Simulation summary

When B on Si's site next to B on Si's site in α-quartz SiO2 (P3221) (charge -1, spin 1/2, about C1 symmetry) is calculated with r²SCAN on HSE06 geometries, the total spin-up minus spin-down population of the B atoms is -0.03 electrons, the total spin-up minus spin-down population of the O atoms is 1.02 electrons and the total spin-up minus spin-down population of the Si atoms is 0.00 electrons.
We ran HSE06 on C on the B site (CB) in c-BN (q = 0, S = 1/2, approximately C_3v symmetry) (remark: this charge is never the stable one) and found that its total spin-up minus spin-down population of the B atoms is 0.18 electrons, its total spin-up minus spin-down population of the C atoms is 0.55 electrons and its total spin-up minus spin-down population of the N atoms is 0.27 electrons.
When B on Si's site next to interstitial Fe in diamond cubic Si (Fd-3m) (charge +1, spin 2, about Cs symmetry) is calculated with PBEsol on HSE06 geometries, the total spin-up minus spin-down population of the B atoms is 0.09 electrons, the total spin-up minus spin-down population of the Fe atoms is 2.25 electrons and the total spin-up minus spin-down population of the Si atoms is 1.66 electrons.
We ran DD-PBE0 on HSE06 geometries on the N–B complex (N_{i}–B_{Ga}) in wurtzite GaN (No. 186) (charge state 0, total spin 1/2, point group approx. Cs) and found that its total spin-up minus spin-down population of the B atoms is 0.00 electrons, its total spin-up minus spin-down population of the Ga atoms is 0.05 electrons and its total spin-up minus spin-down population of the N atoms is 0.95 electrons.
When interstitial B (B_{i}) in 4H-SiC (polytype 4H, defect charge +2, total spin 1/2, point group close to C3v) is calculated with DD-PBE0 on HSE06 geometries, the total spin-up minus spin-down population of the B atoms is 0.41 electrons, the total spin-up minus spin-down population of the C atoms is 0.32 electrons and the total spin-up minus spin-down population of the Si atoms is 0.26 electrons.
When B on C's site next to a vacancy of C in C (Fd-3m) (charge 0, spin 1/2, about Cs symmetry) is calculated with r²SCAN on HSE06 geometries (remark: may be spin-contaminated), the total spin-up minus spin-down population of the B atoms is -0.02 electrons and the total spin-up minus spin-down population of the C atoms is 1.02 electrons.
We ran HSE06 on the vacancy–B complex (VSi–BGe) in zinc-blende SiGe (No. 216) (atomically ordered alloy, nearly Cs-symmetric defect with q = 0 and S = 1/2) and found that its total spin-up minus spin-down population of the B atoms is 0.00 electrons, its total spin-up minus spin-down population of the Ge atoms is 0.72 electrons and its total spin-up minus spin-down population of the Si atoms is 0.28 electrons.
When the H–B complex (H_{i}–B_{Si}) in β-Si3N4 (No. 176) (-1 charge state, S = 1/2, symmetry close to C1) is calculated with DD-PBE0 on HSE06 geometries (remark: this charge is never the stable one), the total spin-up minus spin-down population of the B atoms is 0.00 electrons, the total spin-up minus spin-down population of the H atoms is 0.80 electrons, the total spin-up minus spin-down population of the N atoms is 0.20 electrons and the total spin-up minus spin-down population of the Si atoms is 0.00 electrons.